Q: What does DFT-r2SCAN give for Rh2CdGa in P4/mmm, #123?
A: The interband ε2 (0.5 eV) is 22, the interband ε2 (0.75 eV) is 17, the interband ε2 (1 eV) is 18, the interband ε2 (1.25 eV) is 19, the interband ε2 (1.5 eV) is 20 and the interband ε2 (2 eV) is 18.

Task: estimate the DFT-r2SCAN result for VCoNiZn in F-43m, #216.
Answer: interband ε2 (0.5 eV) 25, interband ε2 (0.75 eV) 30, interband ε2 (1 eV) 24, interband ε2 (1.25 eV) 24, interband ε2 (1.5 eV) 33 and interband ε2 (2 eV) 31

Q: What does DFT-r2SCAN give for Sc3Ru in Cmcm, #63?
A: The interband ε2 (0.5 eV) is 61, the interband ε2 (0.75 eV) is 45, the interband ε2 (1 eV) is 40, the interband ε2 (1.25 eV) is 30, the interband ε2 (1.5 eV) is 25 and the interband ε2 (2 eV) is 19.

Q: What does DFT-r2SCAN give for Ba4SrInGa5 in P-6m2, #187?
A: The interband ε2 (3 eV) is 13 and the interband ε2 (5 eV) is 4.7.

Q: What does DFT-r2SCAN give for CaSc2MgZn4 in R-3m, #166?
A: The interband ε2 (3 eV) is 13 and the interband ε2 (5 eV) is 6.0.

Q: What does DFT-r2SCAN give for Ta4Nb4Au in I4/mmm, #139?
A: The interband ε2 (3 eV) is 17 and the interband ε2 (5 eV) is 16.

Q: What does DFT-r2SCAN give for ZrIr3Si2 in C2/m?
A: The interband ε2 (0.5 eV) is 44, the interband ε2 (0.75 eV) is 31, the interband ε2 (1 eV) is 23, the interband ε2 (1.25 eV) is 23, the interband ε2 (1.5 eV) is 22 and the interband ε2 (2 eV) is 19.

Q: What does r2SCAN+rVV10 give for Ba2RuAgN in P4/mmm, #123?
A: The interband ε2 (3 eV) is 6.6 and the interband ε2 (5 eV) is 3.3.

Q: What does DFT-r2SCAN give for BaZn2F7 in Cmmm, #65?
A: The interband ε2 (3 eV) is 0.49 and the interband ε2 (5 eV) is 0.01.

Task: estimate the DFT-r2SCAN result for Li2Sb in P-62c, #190.
Answer: interband ε2 (3 eV) 4.9 and interband ε2 (5 eV) 8.6

Task: estimate the DFT-r2SCAN result for CaRh2As2 in P4/nmm, #129.
Answer: interband ε2 (3 eV) 6.7 and interband ε2 (5 eV) 7.0

Q: What does DFT-r2SCAN give for MnPd6Pt in Fm-3m, #225?
A: The interband ε2 (0.5 eV) is 100, the interband ε2 (0.75 eV) is 56, the interband ε2 (1 eV) is 38, the interband ε2 (1.25 eV) is 28, the interband ε2 (1.5 eV) is 21 and the interband ε2 (2 eV) is 14.